First-principles data

Q: What does PBE+D3(BJ) give for an atomically thin sheet of 4H-S2Sn (3 monolayers)?
A: The average nearest-neighbor distance ⟨d_NN⟩ is 2.583 Å, the out-of-plane distance between the outermost atoms is 14.66 Å and the average interlayer spacing is 5.848 Å.

Q: What does DFT-PBEsol give for the (010) surface of NbMo5 (Cmmm) (8.9 Å film)?
A: The average nearest-neighbor distance ⟨d_NN⟩ is 2.660 Å, the vertical distance between the film's topmost and bottommost nuclei is 6.822 Å and the separation of the closest pair of atoms is 2.639 Å.

Q: What does DFT-PBEsol give for the (0001) surface plane of t-Te (4.0 Å slab)?
A: The average nearest-neighbor distance ⟨d_NN⟩ is 2.590 Å, the vertical distance between the film's topmost and bottommost nuclei is 1.570 Å and the separation of the closest pair of atoms is 2.590 Å.

Task: estimate the DFT-PBE result for the (11-20) surface plane of trigonal Al3As2Sb (P3m1, No. 156) (6.3 Å slab).
Answer: average nearest-neighbor distance ⟨d_NN⟩ 2.505 Å, vertical distance between the film's topmost and bottommost nuclei 5.009 Å and separation of the closest pair of atoms 2.449 Å

Q: What does DFT-PBE give for the (010) surface plane of orthorhombic Al2Mg (Cmmm, No. 65) (18.9 Å slab)?
A: The average nearest-neighbor distance ⟨d_NN⟩ is 2.906 Å, the vertical distance between the film's topmost and bottommost nuclei is 17.12 Å and the separation of the closest pair of atoms is 2.829 Å.

Q: What does DFT-PBE give for the (11-20) surface of Ga2Al2SbAs3 (R3m) (4.1 Å film)?
A: The average nearest-neighbor distance ⟨d_NN⟩ is 2.452 Å, the vertical distance between the film's topmost and bottommost nuclei is 3.018 Å and the separation of the closest pair of atoms is 2.412 Å.

Task: estimate the DFT-PBEsol result for the (010) surface plane of orthorhombic Ge2NiPd (Pmc21, No. 26) (18.0 Å slab).
Answer: average nearest-neighbor distance ⟨d_NN⟩ 2.395 Å, vertical distance between the film's topmost and bottommost nuclei 16.75 Å and separation of the closest pair of atoms 2.348 Å

Q: What does DFT-PBE give for the (001) surface of YIn2N3 (Immm) (19.9 Å film)?
A: The average nearest-neighbor distance ⟨d_NN⟩ is 2.318 Å, the vertical distance between the film's topmost and bottommost nuclei is 18.24 Å and the separation of the closest pair of atoms is 2.258 Å.

Q: What does DFT-PBE give for the (11-20) surface of NiAl (R-3m) (6.8 Å film)?
A: The average nearest-neighbor distance ⟨d_NN⟩ is 2.456 Å, the vertical distance between the film's topmost and bottommost nuclei is 5.599 Å and the separation of the closest pair of atoms is 2.376 Å.

Q: What does DFT (r2SCAN) give for the (0001) surface plane of hexagonal CrN3Sr3 (P63/m, No. 176) (13.0 Å slab)?
A: The average nearest-neighbor distance ⟨d_NN⟩ is 2.118 Å, the vertical distance between the film's topmost and bottommost nuclei is 10.43 Å and the separation of the closest pair of atoms is 1.728 Å.

Q: What does DFT-PBE give for the (11-20) surface plane of NiAs-type IrSn (4.0 Å slab)?
A: The average nearest-neighbor distance ⟨d_NN⟩ is 2.592 Å, the vertical distance between the film's topmost and bottommost nuclei is 2.180 Å and the separation of the closest pair of atoms is 2.579 Å.

Task: estimate the DFT-PBE result for the (010) surface plane of monoclinic SSeTeZn3 (Cm, No. 8) (4.1 Å slab).
Answer: average nearest-neighbor distance ⟨d_NN⟩ 2.357 Å, vertical distance between the film's topmost and bottommost nuclei 3.022 Å and separation of the closest pair of atoms 2.271 Å

Task: estimate the DFT-PBE result for the (11-20) surface plane of rhombohedral CMoW (R3m, No. 160) (7.5 Å slab).
Answer: average nearest-neighbor distance ⟨d_NN⟩ 2.061 Å, vertical distance between the film's topmost and bottommost nuclei 6.066 Å and separation of the closest pair of atoms 1.978 Å

Q: What does DFT-PBEsol give for the (11-20) surface plane of rhombohedral CHfNZr (R3m, No. 160) (9.7 Å slab)?
A: The average nearest-neighbor distance ⟨d_NN⟩ is 2.191 Å, the vertical distance between the film's topmost and bottommost nuclei is 8.076 Å and the separation of the closest pair of atoms is 2.117 Å.

Task: estimate the DFT-PBE result for the (001) surface plane of rock-salt NTi (Fm-3m, No. 225) (19.1 Å slab).
Answer: average nearest-neighbor distance ⟨d_NN⟩ 2.088 Å, vertical distance between the film's topmost and bottommost nuclei 17.10 Å and separation of the closest pair of atoms 1.984 Å

Q: What does DFT-PBE give for the (11-20) surface plane of rhombohedral CdN2Si (R3m, No. 160) (4.8 Å slab)?
A: The average nearest-neighbor distance ⟨d_NN⟩ is 1.820 Å, the vertical distance between the film's topmost and bottommost nuclei is 3.974 Å and the separation of the closest pair of atoms is 1.648 Å.

Q: What does DFT-PBE give for an atomically thin sheet of Ge3S5Se?
A: The average nearest-neighbor distance ⟨d_NN⟩ is 2.439 Å, the out-of-plane distance between the outermost atoms is 2.936 Å, the lattice parameter a is 6.020 Å and the average distance d_avg from Ge to the 6 nearest atoms is 2.456 Å.

Q: What does DFT-PBE give for the (11-20) surface plane of α-AlLiO2 (8.5 Å slab)?
A: The average nearest-neighbor distance ⟨d_NN⟩ is 1.885 Å, the vertical distance between the film's topmost and bottommost nuclei is 7.080 Å and the separation of the closest pair of atoms is 1.771 Å.

Q: What does DFT (r2SCAN) give for the (11-20) surface of Mg2Hg2S3Se (R3m) (8.4 Å film)?
A: The average nearest-neighbor distance ⟨d_NN⟩ is 2.443 Å, the vertical distance between the film's topmost and bottommost nuclei is 6.745 Å and the separation of the closest pair of atoms is 2.385 Å.

Q: What does DFT-PBE give for the (11-20) surface plane of rhombohedral AlBi2In (R-3m, No. 166) (6.4 Å slab)?
A: The average nearest-neighbor distance ⟨d_NN⟩ is 2.930 Å, the vertical distance between the film's topmost and bottommost nuclei is 5.287 Å and the separation of the closest pair of atoms is 2.744 Å.

Task: estimate the DFT-PBEsol result for the (11-20) surface of In2Ga3P5 (R3m) (7.9 Å film).
Answer: average nearest-neighbor distance ⟨d_NN⟩ 2.388 Å, vertical distance between the film's topmost and bottommost nuclei 6.885 Å and separation of the closest pair of atoms 2.319 Å

Task: estimate the DFT-PBE result for the (001) surface plane of B20 AlPt (P213, No. 198) (4.9 Å slab).
Answer: average nearest-neighbor distance ⟨d_NN⟩ 2.518 Å, vertical distance between the film's topmost and bottommost nuclei 3.120 Å and separation of the closest pair of atoms 2.499 Å

Q: What does PBE+D3(BJ) give for an atomically thin sheet of orthorhombic MoSSe (Imm2, No. 44) (2 monolayers)?
A: The average nearest-neighbor distance ⟨d_NN⟩ is 2.441 Å, the out-of-plane distance between the outermost atoms is 9.675 Å and the average interlayer spacing is 6.254 Å.

Task: estimate the DFT (LDA) result for the (11-20) surface plane of hexagonal InNi4Sb (P-6m2, No. 187) (4.2 Å slab).
Answer: average nearest-neighbor distance ⟨d_NN⟩ 2.468 Å, vertical distance between the film's topmost and bottommost nuclei 2.835 Å and separation of the closest pair of atoms 2.445 Å